Calculated properties

the potassium bismuth scandium telluride K3Bi2ScTe6 (space group No. 12) was studied in r2SCAN shifted to the HSE06 gap + SOC, where its refractive index at 589 nm (at 7° from a) equals 3.52, its refractive index at 589 nm (along b) equals 3.68 and its refractive index at 589 nm (nearly perpendicular to the ab plane) equals 3.32.

the barium lanthanum telluride BaLa2Te4 (space group No. 62) was studied in r2SCAN+rVV10 shifted to the HSE06 gap, where its refractive index at 589 nm (along a) equals 3.40, its refractive index at 589 nm (along b) equals 3.25 and its refractive index at 589 nm (along c) equals 3.29.

Within r2SCAN+rVV10 shifted to the HSE06 gap, Rb2Sn2SbAs (space group No. 156) is found to have a refractive index at 589 nm (across c) of 4.24 and a refractive index at 589 nm (along c) of 3.00.

Within r2SCAN shifted to the HSE06 gap, Sr3ZnGe2O8 (space group P-3m1) is found to have a refractive index at 589 nm (across c) of 1.81 and a refractive index at 589 nm (along c) of 1.87.